Relaxed structures from a DFT study of Ta substituting for Ru at the Σ3 (111)[1-10] symmetric tilt grain boundary in CsCl-type RuAl

They can include metastable forms and reference structures, such as a clean host or a free molecule. Learned potentials proposed many of the starting structures, and made any amorphous part.

A periodic cell (Al56Ru55Ta), relaxed in r2SCAN with the first 20 atoms held:
112
Lattice="8.4373 0 0 4.2186 7.3069 0 0 0 24.9677" pbc="T T T"
Al 4.219 1.218 0
Al 8.437 1.218 0
Al 6.328 4.871 0
Al 10.547 4.871 0
Ru 2.109 0 1.16
Ru 6.328 0 1.16
Ru 4.219 3.653 1.16
Ru 8.437 3.653 1.16
Al 2.109 2.436 1.958
Al 6.328 2.436 1.958
Al 4.219 6.089 1.958
Al 8.437 6.089 1.958
Al 2.109 2.436 23.01
Al 6.328 2.436 23.01
Al 4.219 6.089 23.01
Al 8.437 6.089 23.01
Ru 2.109 0 23.808
Ru 6.328 0 23.808
Ru 4.219 3.653 23.808
Ru 8.437 3.653 23.808
Ru 4.221 1.218 2.608
Ru 8.435 1.219 2.608
Ru 6.328 4.867 2.608
Ru 10.547 4.87 2.606
Al 6.328 7.305 3.725
Al 4.217 3.653 3.752
Al 8.439 3.653 3.752
Al 10.547 7.304 3.752
Ru 2.11 2.435 4.481
Ru 6.328 2.435 4.48
Ru 4.219 6.088 4.481
Ru 8.438 6.088 4.481
Al 4.227 1.222 5.351
Al 8.43 1.222 5.35
Al 6.328 4.862 5.351
Al 10.546 4.871 5.358
Ru 2.109 0 6.188
Ru 4.208 3.66 6.243
Ru 8.448 3.66 6.244
Ru 10.547 7.295 6.243
Al 2.11 2.435 7.106
Al 6.328 2.437 7.074
Al 4.221 6.091 7.106
Al 8.435 6.091 7.105
Ru 4.212 1.215 7.978
Ru 8.444 1.216 7.978
Ru 6.328 4.88 7.979
Ru 10.547 4.874 8.041
Al 2.109 0.002 8.597
Al 6.327 0.003 8.742
Al 4.218 3.656 8.742
Al 8.438 3.656 8.743
Ru 6.328 2.437 9.707
Ru 2.109 2.299 9.988
Ru 4.34 6.161 9.991
Ru 8.316 6.162 9.991
Al 4.372 1.309 10.469
Al 8.284 1.308 10.469
Al 6.329 4.696 10.47
Al 10.546 4.872 10.568
Ta 2.11 0.001 11.244
Ru 4.195 3.67 11.361
Ru 8.462 3.668 11.361
Ru 10.547 7.279 11.359
Al 6.328 2.438 12.394
Al 2.11 2.5 12.596
Al 4.167 6.062 12.599
Al 8.49 6.062 12.599
Ru 2.109 0.001 13.629
Ru 6.328 0.028 13.689
Ru 4.242 3.641 13.69
Ru 8.413 3.641 13.691
Al 4.189 1.201 14.443
Al 8.466 1.202 14.444
Al 6.327 4.907 14.446
Al 10.546 4.873 14.486
Ru 6.327 2.438 15.062
Ru 2.11 2.461 15.154
Ru 4.198 6.079 15.156
Ru 8.457 6.079 15.156
Al 2.109 0.002 16.229
Al 6.328 0.003 16.262
Al 4.219 3.656 16.263
Al 8.437 3.656 16.264
Ru 4.216 1.219 16.983
Ru 8.44 1.219 16.983
Ru 6.328 4.876 16.985
Ru 10.547 4.873 17.024
Al 6.328 2.437 17.848
Al 2.109 2.434 17.866
Al 4.221 6.092 17.866
Al 8.435 6.092 17.866
Ru 2.11 0 18.732
Ru 6.328 0.005 18.744
Ru 4.222 3.652 18.744
Ru 8.433 3.652 18.744
Al 4.217 1.217 19.614
Al 8.439 1.216 19.614
Al 6.328 4.872 19.615
Al 10.547 4.871 19.629
Ru 2.109 2.433 20.485
Ru 6.328 2.434 20.483
Ru 4.22 6.089 20.485
Ru 8.436 6.089 20.485
Al 4.219 3.652 21.226
Al 8.437 3.652 21.226
Al 6.328 7.305 21.222
Al 10.547 7.306 21.226
Ru 4.218 1.217 22.356
Ru 8.437 1.217 22.355
Ru 6.328 4.871 22.356
Ru 10.547 4.87 22.357

A periodic cell (Al56Ru55Ta), relaxed in r2SCAN with the first 20 atoms held:
112
Lattice="8.4373 0 0 4.2186 7.3069 0 0 0 24.9677" pbc="T T T"
Al 4.219 1.218 0
Al 8.437 1.218 0
Al 6.328 4.871 0
Al 10.547 4.871 0
Ru 2.109 0 1.16
Ru 6.328 0 1.16
Ru 4.219 3.653 1.16
Ru 8.437 3.653 1.16
Al 2.109 2.436 1.958
Al 6.328 2.436 1.958
Al 4.219 6.089 1.958
Al 8.437 6.089 1.958
Al 2.109 2.436 23.01
Al 6.328 2.436 23.01
Al 4.219 6.089 23.01
Al 8.437 6.089 23.01
Ru 2.109 0 23.808
Ru 6.328 0 23.808
Ru 4.219 3.653 23.808
Ru 8.437 3.653 23.808
Ru 4.22 1.216 2.609
Ru 8.435 1.216 2.609
Ru 6.328 4.87 2.613
Ru 10.546 4.873 2.608
Al 4.22 3.653 3.742
Al 8.436 3.653 3.742
Al 6.328 7.304 3.742
Al 10.547 7.306 3.754
Ru 2.11 2.435 4.469
Ru 6.328 2.426 4.488
Ru 4.211 6.093 4.488
Ru 8.446 6.093 4.488
Al 6.328 4.871 5.318
Al 4.218 1.218 5.37
Al 8.438 1.218 5.37
Al 10.547 4.871 5.37
Ru 2.109 0 6.22
Ru 4.22 3.654 6.22
Ru 8.437 3.654 6.22
Ru 6.328 0.001 6.257
Al 2.11 2.438 7.034
Al 6.328 2.414 7.11
Al 4.199 6.103 7.109
Al 8.457 6.102 7.108
Ru 6.328 4.873 7.909
Ru 4.179 1.242 8.049
Ru 8.478 1.243 8.049
Ru 10.547 4.829 8.048
Al 4.305 3.706 8.682
Al 8.351 3.707 8.682
Al 6.328 7.208 8.682
Al 6.329 0.003 8.811
Ru 6.328 2.484 9.819
Ru 4.259 6.068 9.818
Ru 8.398 6.068 9.819
Ta 2.109 2.438 9.968
Al 6.328 4.873 10.478
Al 4.374 1.13 10.598
Al 8.283 1.13 10.598
Al 10.547 5.052 10.596
Ru 2.11 0.132 11.25
Ru 4.104 3.589 11.25
Ru 8.553 3.589 11.25
Ru 6.328 0.001 11.496
Al 6.328 2.442 12.46
Al 4.221 6.09 12.461
Al 8.434 6.09 12.46
Al 2.11 2.438 12.737
Ru 4.249 3.671 13.617
Ru 8.406 3.671 13.617
Ru 6.328 7.274 13.616
Ru 10.545 7.306 13.809
Al 6.327 4.873 14.448
Al 4.16 1.252 14.463
Al 8.495 1.251 14.462
Al 10.547 4.804 14.46
Ru 6.328 2.393 15.104
Ru 4.181 6.111 15.105
Ru 8.475 6.111 15.104
Ru 2.108 2.437 15.246
Al 4.226 3.659 16.214
Al 8.429 3.66 16.215
Al 6.328 7.299 16.215
Al 6.328 0.002 16.327
Ru 4.216 1.22 17.005
Ru 8.44 1.22 17.006
Ru 6.327 4.872 16.969
Ru 10.546 4.87 17.005
Al 2.109 2.436 17.885
Al 6.328 2.439 17.852
Al 4.221 6.088 17.852
Al 8.434 6.088 17.852
Ru 4.223 3.656 18.727
Ru 8.433 3.655 18.727
Ru 6.328 7.302 18.727
Ru 10.546 7.306 18.767
Al 4.214 1.22 19.622
Al 8.441 1.219 19.622
Al 6.328 4.87 19.606
Al 10.546 4.865 19.622
Ru 2.109 2.434 20.49
Ru 6.327 2.434 20.482
Ru 4.219 6.087 20.482
Ru 8.436 6.087 20.482
Al 4.22 3.653 21.219
Al 8.435 3.652 21.219
Al 6.328 7.303 21.219
Al 10.546 7.305 21.237
Ru 4.218 1.217 22.355
Ru 8.438 1.217 22.355
Ru 6.328 4.871 22.353
Ru 10.547 4.87 22.355

A slab (Al56Ru55Ta, net moment 3.6 μB), relaxed in r2SCAN with the first 20 atoms held:
112
Lattice="8.4373 0 0 4.2186 7.3069 0 0 0 36.33" pbc="T T F"
Al 2.105 2.441 15.773
Al 6.323 2.441 15.773
Al 4.214 6.095 15.773
Al 8.433 6.095 15.773
Ru 2.105 0.006 16.574
Ru 6.323 0.006 16.574
Ru 4.214 3.659 16.574
Ru 8.433 3.659 16.574
Al 4.214 1.224 17.731
Al 8.433 1.224 17.731
Al 6.323 4.877 17.731
Al 10.542 4.877 17.731
Ru 2.105 0.006 18.892
Ru 6.323 0.006 18.892
Ru 4.214 3.659 18.892
Ru 8.433 3.659 18.892
Al 2.105 2.441 19.678
Al 6.323 2.441 19.678
Al 4.214 6.095 19.678
Al 8.433 6.095 19.678
Ru 6.322 0.007 6.254
Ru 2.104 0.217 6.527
Ru 4.021 3.554 6.519
Ru 8.624 3.554 6.52
Al 4.405 1.118 7.167
Al 8.239 1.117 7.169
Al 6.322 4.87 7.236
Al 10.541 5.101 7.17
Ta 2.104 2.444 7.654
Ru 6.322 2.482 7.99
Ru 4.253 6.075 7.981
Ru 8.391 6.075 7.981
Al 6.322 0.006 8.874
Al 4.284 3.701 8.982
Al 8.361 3.701 8.982
Al 6.322 7.234 8.987
Ru 4.192 1.237 9.745
Ru 8.453 1.238 9.746
Ru 10.54 4.853 9.745
Ru 6.322 4.878 9.822
Al 6.322 2.431 10.618
Al 4.203 6.102 10.616
Al 8.442 6.102 10.617
Al 2.104 2.442 10.663
Ru 2.104 0.009 11.488
Ru 6.323 0.006 11.468
Ru 4.21 3.659 11.486
Ru 8.435 3.658 11.486
Al 4.213 1.225 12.381
Al 8.432 1.224 12.382
Al 6.323 4.877 12.412
Al 10.541 4.878 12.382
Ru 6.323 2.436 13.238
Ru 4.208 6.099 13.238
Ru 8.438 6.099 13.238
Ru 2.104 2.442 13.252
Al 2.104 0.003 13.983
Al 6.323 0.006 13.973
Al 4.216 3.661 13.982
Al 8.43 3.661 13.982
Ru 4.215 1.224 15.109
Ru 8.431 1.224 15.11
Ru 6.323 4.877 15.104
Ru 10.542 4.879 15.11
Ru 4.214 1.224 20.356
Ru 8.432 1.224 20.356
Ru 6.324 4.877 20.354
Ru 10.542 4.877 20.355
Al 2.105 0.005 21.484
Al 6.323 0.005 21.484
Al 4.214 3.658 21.484
Al 8.433 3.658 21.484
Ru 2.105 2.441 22.214
Ru 6.323 2.441 22.214
Ru 4.214 6.094 22.214
Ru 8.432 6.094 22.214
Al 4.214 1.223 23.081
Al 8.433 1.223 23.081
Al 6.323 4.877 23.08
Al 10.542 4.877 23.081
Ru 2.105 0.006 23.98
Ru 6.323 0.005 23.98
Ru 4.214 3.659 23.98
Ru 8.433 3.659 23.98
Al 2.105 2.441 24.809
Al 6.323 2.441 24.809
Al 4.214 6.094 24.809
Al 8.433 6.094 24.809
Ru 4.214 1.222 25.696
Ru 8.433 1.222 25.696
Ru 6.323 4.876 25.696
Ru 10.542 4.876 25.696
Al 2.105 0.004 26.571
Al 6.323 0.004 26.571
Al 4.214 3.658 26.571
Al 8.433 3.658 26.571
Ru 2.105 2.439 27.387
Ru 6.323 2.439 27.387
Ru 4.214 6.093 27.387
Ru 8.433 6.093 27.387
Al 4.214 1.222 28.251
Al 8.433 1.222 28.251
Al 6.323 4.875 28.251
Al 10.542 4.875 28.251
Ru 2.105 0.004 29.178
Ru 6.323 0.004 29.178
Ru 4.214 3.657 29.178
Ru 8.433 3.657 29.178
Al 2.105 2.438 29.837
Al 6.323 2.438 29.837
Al 4.214 6.091 29.837
Al 8.432 6.091 29.837

A slab (Al56Ru55Ta, net moment 4.2 μB), relaxed in r2SCAN with the first 20 atoms held:
112
Lattice="8.4373 0 0 4.2186 7.3069 0 0 0 36.33" pbc="T T F"
Al 2.105 2.441 15.773
Al 6.323 2.441 15.773
Al 4.214 6.095 15.773
Al 8.433 6.095 15.773
Ru 2.105 0.006 16.574
Ru 6.323 0.006 16.574
Ru 4.214 3.659 16.574
Ru 8.433 3.659 16.574
Al 4.214 1.224 17.731
Al 8.433 1.224 17.731
Al 6.323 4.877 17.731
Al 10.542 4.877 17.731
Ru 2.105 0.006 18.892
Ru 6.323 0.006 18.892
Ru 4.214 3.659 18.892
Ru 8.433 3.659 18.892
Al 2.105 2.441 19.678
Al 6.323 2.441 19.678
Al 4.214 6.095 19.678
Al 8.433 6.095 19.678
Ru 4.026 3.635 6.444
Ru 8.51 3.821 6.433
Ru 10.666 7.17 6.439
Ta 2.105 0.005 6.543
Al 4.465 1.256 7.158
Al 8.282 1.426 7.163
Al 6.237 4.64 7.156
Al 10.533 4.881 7.333
Ru 2.157 2.218 7.765
Ru 4.385 6.249 7.761
Ru 8.202 6.172 7.764
Ru 6.323 2.439 8.079
Al 4.212 3.684 8.917
Al 8.454 3.654 8.912
Al 10.522 7.296 8.916
Al 2.103 0.008 9.16
Ru 4.213 1.228 9.732
Ru 8.429 1.224 9.733
Ru 6.324 4.876 9.732
Ru 10.542 4.877 9.826
Al 2.102 2.407 10.613
Al 4.245 6.111 10.613
Al 8.403 6.115 10.613
Al 6.323 2.442 10.653
Ru 4.192 3.672 11.457
Ru 8.455 3.672 11.454
Ru 10.542 7.287 11.456
Ru 2.104 0.006 11.556
Al 4.23 1.233 12.364
Al 8.417 1.234 12.365
Al 6.323 4.859 12.364
Al 10.541 4.878 12.446
Ru 2.105 2.434 13.243
Ru 6.323 2.442 13.236
Ru 4.221 6.099 13.243
Ru 8.425 6.099 13.243
Al 2.104 0.006 14.02
Al 6.323 0.007 13.966
Al 4.215 3.659 13.966
Al 8.432 3.658 13.965
Ru 4.221 1.228 15.108
Ru 8.426 1.228 15.108
Ru 6.324 4.869 15.11
Ru 10.542 4.877 15.121
Ru 4.215 1.224 20.355
Ru 8.432 1.224 20.355
Ru 6.324 4.877 20.355
Ru 10.542 4.877 20.356
Al 2.105 0.005 21.482
Al 6.324 0.005 21.484
Al 4.214 3.659 21.484
Al 8.433 3.659 21.484
Ru 2.105 2.441 22.214
Ru 6.323 2.441 22.214
Ru 4.214 6.095 22.214
Ru 8.432 6.095 22.214
Al 4.214 1.223 23.081
Al 8.433 1.223 23.081
Al 6.323 4.877 23.081
Al 10.542 4.877 23.081
Ru 2.105 0.006 23.98
Ru 6.323 0.005 23.981
Ru 4.214 3.659 23.981
Ru 8.433 3.659 23.981
Al 2.105 2.44 24.809
Al 6.323 2.441 24.809
Al 4.214 6.094 24.809
Al 8.432 6.094 24.809
Ru 4.214 1.222 25.696
Ru 8.433 1.222 25.696
Ru 6.323 4.875 25.696
Ru 10.542 4.876 25.696
Al 2.105 0.004 26.571
Al 6.323 0.004 26.571
Al 4.214 3.658 26.571
Al 8.433 3.658 26.571
Ru 2.105 2.439 27.387
Ru 6.323 2.439 27.387
Ru 4.214 6.093 27.387
Ru 8.433 6.093 27.387
Al 4.214 1.222 28.251
Al 8.433 1.222 28.251
Al 6.323 4.876 28.251
Al 10.542 4.876 28.25
Ru 2.105 0.004 29.177
Ru 6.323 0.004 29.178
Ru 4.214 3.658 29.178
Ru 8.433 3.658 29.178
Al 2.105 2.438 29.837
Al 6.323 2.438 29.837
Al 4.214 6.092 29.837
Al 8.432 6.092 29.837
